Calculated properties

[r2SCAN+rVV10] Nb₄C₂PBr₂ (R3m, #160): degree of current spin polarization (negative when minority-spin dominated) = 0.0 %, rms group velocity of electrons at the Fermi energy = 5.33 10⁵ m/s, ωp,min over all directions = 0.94 eV, resistivity scaling figure of merit ρ0 × λ = 19.5 10⁻¹⁶ Ω m², resistivity × electron MFP, best axis = 13.4 10⁻¹⁶ Ω m², highest ρλ among the transport axes = 205.9 10⁻¹⁶ Ω m²
[r2SCAN] InPb₂Sn (P4/mmm, #123): theoretical E_gap = 0.00 eV
[DD-RSH-CAM with spin-orbit coupling] LiBaSb (P6̄m2, #187): theoretical difference between the lowest direct and fundamental band gaps (E_dir − Eg) in DD-RSH-CAM = 0.08 eV
[HSE06] Cs3Na2TaO5 (C2/c): theoretical min. direct gap = 4.26 eV, theoretical electronic band gap Eg with SOC included = 4.19 eV
[HSE06] CuGaSeS (I2₁2₁2₁, #24): theoretical min. direct gap = 1.74 eV [experiment: CuGaSeS (I-42d): optical gap 1.92 eV (temperature not clearly stated, probably 77 K, absorption)]
[r2SCAN] ThIrP (P6̄m2, #187): hyperbolic bandwidth = 0.00 eV, CIE 1976 a,b chroma = 10, CIELAB lightness = 70, CIELAB a* = 9, b* component in CIE L*a*b* color space = 5, minimum principal-axis plasma energy ħω_p,min = 2.86 eV
[r2SCAN+rVV10] wurtzite InP (P63mc): ρ = 4.75 g/cc, E_hull (compound itself excluded from the hull) = -246 meV per atom, E_coh = 3.44 eV atom⁻¹ [experiment: InP (F-43m): density 4.8 g/cm³ (given as specific gravity); InP (sphalerite, F-43m): cohesive energy 157.4 kcal/mol (heat of atomization from formation and evaporation heats)]
[r2SCAN] Li3IBr2 (Cmc21) (remark: without LO-TO splitting): top zone-centre optical mode = 339 cm-1
[r2SCAN, with a core hole] PdPt₂Bi₂Te₂ (R3m, #160), element: Pt: average Pt 4f7/2 core-electron binding energy (CEBE) in the core-hole approach = 71.78 eV, range of Pt 4f7/2 core-level binding energies across sites = 0.87 eV
[HSE06] Ba₂HfS₄ (I4/mmm, #139): theoretical E_gap = 1.64 eV
[r2SCAN+rVV10, from the Fermi surface] Y₄IrI₅ (C2/m, #12): ⟨ħω_p⟩ = 1.14 eV
[HSE06] BeTiF6 (Fm-3m): theoretical E_gap = 6.43 eV